DFT results

crystal & space group & system & method & remark & thermopower S (DMFT, PM phase, 600 K) [uV/K] \\
\hline
Al2 Co4 Mn1 Sc1 & P4/mmm & double counting: fixed, bands: r2scan, kelvin: 600 & r²SCAN+DMFT at 600 K with a fixed double counting, paramagnetic, with an assumed rate for phonons & sensitive to the assumed scattering & -30 \\
Ba2 Cr1 K1 Nb1 O9 Re1 & P3m1 & double counting: fixed, bands: r2scan, kelvin: 600 & r²SCAN+DMFT at 600 K with a fixed double counting, paramagnetic, with an assumed rate for phonons & sensitive to the assumed scattering & -22 \\